First-principles data

formula & system & method & remark & result \\
\hline
amorphous SiO2 with 4.1 OH per nm² & reaction O-H* + RuCpEt(CO)2 → O-RuEt(CO)2* + CpH (RuCpEt(CO)2 = dicarbonyl(cyclopentadienyl)(ethyl)ruthenium), 1.45 nm² cell, gas at 10 Pa & transition-state theory on optB88-vdW//r2SCAN+rVV10 & r2SCAN+rVV10 missed its lab check on sticking probabilities; one patch of a glass that a learned potential made; the adsorbed and transition states count from slightly different forms of the surface; the reference surface relaxed to a lower form; the slab has a lower form; with estimated vibrations & log10 of the net rate per site in s⁻¹, ignoring competing reactions (150 °C) -6.9; log10 of the net rate per site in s⁻¹, ignoring competing reactions (250 °C) -5.2; log10 of the net rate per site in s⁻¹, ignoring competing reactions (350 °C) -4.2; log10 of the net rate per site in s⁻¹, ignoring competing reactions (450 °C) -3.4 \\
InAs (F-43m) with S on 1.56% of the As sites (2.8×10²⁰ cm⁻³) & periodic array of neutral dopants, at the undoped r2SCAN+rVV10 lattice, no spin-orbit coupling & TASK on r2SCAN geometries & not checked against measurements & shift of the valence band edge on doping (aligned at the host's cores) -0.033 eV; spectral weight kept by the valence band edge 98 %; share of the valence band edge on S 0.4 %; shift of the conduction band edge on doping (aligned at the host's cores) -0.060 eV; spectral weight kept by the conduction band edge 99 %; share of the conduction band edge on S 0.9 % \\